Calculated properties

HSE06 hybrid DFT gives MoNd3O7 in P212121, no. 19 a formation energy of -3.1 eV/atom.
r2SCAN meta-GGA gives PrMg4Pd2 in P42/mnm a formation energy of -0.5 eV/atom.
r2SCAN meta-GGA gives K5BrCl4 in R-3m, no. 166 a formation energy of -2.2 eV/atom.
r2SCAN meta-GGA gives MnZr5 in Cmmm, no. 65 a formation energy of 0.1 eV/atom.
r²SCAN+rVV10 predicts that hexagonal InFeO3 has a formation energy of -1.8 eV/atom.
r2SCAN meta-GGA predicts that NbTa2C2 in C2/c, no. 15 has a formation energy of -0.7 eV/atom.
HSE06 hybrid DFT gives HfSc2O5 in Pnma, no. 62 a formation energy of -3.6 eV/atom.
r²SCAN+rVV10 predicts that Hf2CuTlSe5 in Cmcm, no. 63 has a formation energy of -1.2 eV/atom.